Simulation summary

AlB3N4 in C2/m, pressure: 6 GPa
functional: PBE+D3
calculated VBM–CBM gap: 1.8 eV